First-principles data

SnS2 [I4_1/amd], lithium-for-tin substitution, 1 in 8 by DFT (LDA) -> calculated width of the largest electronic gap close to EF 0.810 eV, calculated energy separation between the highest filled and lowest empty states 0.000 eV [observed: undoped SnS2 (P-3m1): band gap 2.28 eV (single crystal, 300 K, indirect, XPS and IPES)]
Ba2Cu2SSe2 [C2/m], lead-for-copper substitution, 1 in 8 by hybrid DFT (HSE06) (remark: doubtful: a hybrid seldom loses a moment, so this one has probably kept a false state from its start) -> calculated width of the largest electronic gap close to EF 1.301 eV, calculated energy separation between the highest filled and lowest empty states 0.000 eV, total magnetic moment per cell 0.000 μ_B, maximum atom-resolved spin moment 0.000 μ_B
AgGa3As2Se2 [P-4m2], indium-for-gallium substitution (next to 2 As and 2 Se), 1 in 12 by PBEsol0 -> calculated width of the largest electronic gap close to EF 1.448 eV, calculated energy separation between the highest filled and lowest empty states 1.448 eV
HfZr2SnSe8 [P-3m1] by DSH -> calculated width of the largest electronic gap close to EF 1.083 eV, calculated energy separation between the highest filled and lowest empty states 1.083 eV